At the DFT (PBEsol) level, rock-salt MgO with 2 Sr for Mg in 16 formula units (one quasi-random cell, stress-free) (remark: not checked against measurements) shows an energy relative to 0.875 rock-salt MgO + 0.125 rock-salt SrO of 227.2 meV per formula unit.